{"compound": "In3N2As", "space_group": "P3m1", "method": "AM05", "density of states within about 0.2 eV of the Fermi level [states/eV per atom]": 0.154}
{"compound": "CNbTa", "space_group": "#157", "method": "r2SCAN+SOC", "energy of formation [eV per atom]": -0.65}
{"compound": "TiNi2P2", "space_group": "I4/mmm", "method": "r2SCAN meta-GGA", "density of states within about 0.2 eV of the Fermi level [states/eV per atom]": 0.343, "Drude plasma energy (mean over directions) [eV]": 3.150, "Drude plasma energy (in the basal plane) [eV]": 3.177, "Drude plasma energy (along c) [eV]": 3.095, "resistivity times mean free path, ρλ (mean over directions) [10⁻¹⁶ Ω m²]": 19.75, "resistivity times mean free path, ρλ (in the basal plane) [10⁻¹⁶ Ω m²]": 19.38}
{"compound": "Ag8Cu", "space_group": "#139", "method": "EAM (force field)", "remark": "without LO-TO splitting", "top optical phonon [cm⁻¹]": 162}
{"compound": "GeLa2Rh3", "space_group": "#166", "system": "-1.5% biaxial strain in the (0001) plane", "method": "vdW-DF3-opt2", "volume [Å³ per atom]": 18.5}
{"compound": "Ag2CdCl6Sn", "space_group": "#146", "method": "evGW0@r2SCAN", "computed smallest direct gap [eV]": 4.824}
{"compound": "N", "space_group": "C2221", "system": "at 2 GPa", "method": "HSE06+D3", "remark": "doubtful: two programs disagree under rVV10", "lowest optical phonon at the zone centre (negative if imaginary) [cm⁻¹]": 46.10}
{"compound": "CdSeTe2Zn2", "space_group": "#156", "method": "HSE06 hybrid DFT", "computed band gap [eV]": 1.07}
{"compound": "Ag2Br3Cs", "space_group": "#71", "method": "SevenNet-0+D3(BJ) (machine-learned potential)", "volume [Å³ per atom]": 31.6}
{"compound": "Cs2MoF5", "space_group": "P4/mmm", "system": "-0.75% biaxial strain in the (001) plane", "method": "DFT (PBEsol)", "remark": "not the ground state; without LO-TO splitting", "top optical phonon [cm⁻¹]": 503}
{"compound": "Ag2Pt5", "space_group": "#139", "method": "r2SCAN meta-GGA", "remark": "without LO-TO splitting", "top optical phonon [cm⁻¹]": 183}
{"compound": "PdPtSe2", "space_group": "#47", "method": "PET-OMat-S (machine-learned potential)", "energy of formation [eV per atom]": -0.32}
{"compound": "Al3Bi2GaN2", "space_group": "#35", "method": "DFT (PBEsol)", "volume [Å³ per atom]": 19.7}
{"compound": "Mo4PdSi5", "space_group": "P4/mmm", "method": "DFT-LDA", "density of states within about 0.2 eV of the Fermi level [states/eV per atom]": 0.784}
{"compound": "NV3", "space_group": "#182", "system": "on the lattice of W3N", "method": "DFT (PBEsol)", "lowest optical phonon at the zone centre (negative if imaginary) [cm⁻¹]": 114.1}
{"compound": "Ti2MoPd3Ge3", "space_group": "Amm2", "method": "PET-OMAD-S (machine-learned potential)", "shear modulus (Hill average) [GPa]": 62.53, "Young's modulus (Hill average) [GPa]": 167.3, "Poisson's ratio (Hill average)": 0.338, "longitudinal speed of sound in a polycrystal [km/s]": 5.352, "transverse speed of sound in a polycrystal [km/s]": 2.650, "elastic Debye temperature [K]": 358.3}